First-principles data

Q: What does DFT-PBEsol give for the (010) surface of Ca2ScSbO6 (space group P21/c) (5.6 Å film)?
A: The IP is 5.63 eV.

Q: What does r2SCAN+rVV10 give for the (101) ThCr2Si2-type BaRu$_2$As$_2$ surface (film thickness 3.9 Å)?
A: The IP is 4.34 eV.

Task: estimate the mBEEF result for the (100) CdHg$_4$SeTe$_4$ surface (space group Imm2) (film thickness 9.1 Å).
Answer: IP 5.38 eV

Q: What does DFT-r2SCAN give for the (100) BaMg$_2$As$_2$ surface (space group I4/mmm) (film thickness 4.3 Å)?
A: The IP is 3.82 eV.

Task: estimate the r2SCAN+D3(BJ) result for a sheet of HfSeTe (space group Cm) (2 layers).
Answer: IP 4.95 eV

Task: estimate the DFT-PBEsol result for the (010) InGa$_4$As$_4$Sb surface (space group Imm2) (film thickness 8.3 Å).
Answer: IP 4.64 eV

Task: estimate the GAM result for a sheet of InSbSe (space group Pm) (1 layer) (remark: doubtful).
Answer: IP 5.08 eV

Q: What does DFT-PBEsol give for a slab cut parallel to the (11$\bar{2}$0) plane of FrLuSe$_2$ (about 8 Å thick, orientation given in the ordered crystal's axes, with thallium in place of the outermost francium)?
A: The IP is 5.01 eV.